{"formula": "GeZr₂S₃Se₃", "sg": "P3m1", "case": "-0.75% (101̄0) biaxial strain", "xc": "r²SCAN", "remark": "doubtful: the gap is so narrow that the bands may be crossed or inverted", "computed energy gap [eV]": 0.1}